First-principles data

At the HSE06+D3 level, C6H4O4 in P21/c shows a mean distance from the O site to its 2 nearest neighbours of 1.381 Å. At the PBEsol level, NaAuO2 in C2/m, monoclinic shows a mean distance from the O site to its 2 nearest neighbours of 2.012 Å.